First-principles data

Crystal, Space group, Method, Remark, Density of states within about 0.4 eV of the Fermi level [states/eV per atom]
NbMoS4, Pmmn, PBE+D3(BJ), doubtful, 0.448